Computed values

1. AgTlI2 in #140: r2SCAN net magnetic moment 0.00 μB per atom
2. TlZr3C2S2 in #166, (0001) surface plane: r2SCAN surface energy 0.12 J/m²
3. Ta2Sc4C5 in #164: r2SCAN, for its lowest face surface energy 1.21 J/m², work function 3.77 eV
4. AlReO4 in P2/c: r2SCAN volume 9.5 Å³ per atom
5. Ir12Sr4NaB12 in #22: r2SCAN formation energy -0.58 eV per atom
6. ZnBeTe2 in Pna21, (010) surface: r2SCAN ionization potential 5.45 eV
7. Zr2Gd6LaNaN10 in #187: r2SCAN (remark: the magnetic order is undecided) net magnetic moment 2.10 μB per atom
8. Al3SbI6 in #8: HSE06 calculated least direct gap 2.10 eV
9. Ca3Al2Hf2SiO12 in I-42d: r2SCAN shear modulus 80 GPa, Young's modulus 202 GPa
10. AlCoBeO4 in #62: r2SCAN shear modulus 163 GPa, Young's modulus 399 GPa
11. MoTa12O33 in #5, point defect Cu_i: the study of a defect (r2SCAN, against HSE06's band edges) defect's formation energy in mid-gap, under the growth that favours it -0.88 eV, mid-gap cost of interstitial Cu from its element -0.88 eV
12. BeCs2I4 in #12: G0W0@r2SCAN calculated band gap by G0W0 5.85 eV
13. Ni6RuZn in P-6m2: r2SCAN shear modulus 83 GPa, Young's modulus 218 GPa
14. AcSi2 in #131: r2SCAN+rVV10 shear modulus 32 GPa, Young's modulus 85 GPa
15. Sr2SnO4 in Cmce: r2SCAN net magnetic moment 0.00 μB per atom
16. OsTi2O6 in #51: r2SCAN largest atomic moment 0.71 μB, magnetisation 0.00 T, size of the spin polarisation at Fermi level 14 %, lead of parallel spins over the best other order -25 meV per magnetic atom
17. Ti12Zr4Cs8O35Te in #1: r2SCAN net magnetic moment 0.00 μB per atom
18. VMg6O8 in #225: r2SCAN+U bulk modulus 150 GPa
19. CoTa2F12·2H2O in #2: r2SCAN+rVV10 net magnetic moment 0.00 μB per atom
20. NiTh2S4 in P21, neutral S vacancy, S-rich: r2SCAN formation energy 3.64 eV
21. Sr14Mg27Sb28 in P3: r2SCAN density 4.14 g/cm³, energy above competing phases 28 meV/atom, cohesive energy 2.98 eV/atom, states at Fermi level 0.20 per eV per atom
22. IrEr2K3S6 in #12: r2SCAN (remark: 4f moments left out) net magnetic moment 0.00 μB per atom
23. Al2Bi2Sr3O3 in #155, elements: metals: r2SCAN (remark: another defect is cheaper) energy of the cheapest swap of two unlike atoms 3.88 eV
24. Mn4GeP in #62, (102) surface plane: r2SCAN surface energy 1.52 J/m²
25. ordered Zr0.5Ti0.5N in #194: r2SCAN net magnetic moment 0.00 μB per atom
26. CoMnSi4 in #123, point defect V_Mn^×, Mn-rich limit: r2SCAN formation energy 0.69 eV
27. Ta2Ni12LiCsO18 in #12: r2SCAN+U formation energy -1.70 eV per atom
28. Pt8Ni8B in #139: r2SCAN net magnetic moment 0.54 μB per atom
29. ordered Mg0.75Cd0.25O in #139, point defect Cu_Mg: the study of a defect (r2SCAN, against HSE06's band edges) defect's formation energy in mid-gap, under the growth that favours it 0.34 eV
30. Al2Ca3F12 in #230: HSE06 calculated least direct gap 10.09 eV
31. Hf8PdGe3AsTe8 in #166: r2SCAN net magnetic moment 0.00 μB per atom
32. Sb8Te in #146: r2SCAN+D4 volume 31.6 Å³ per atom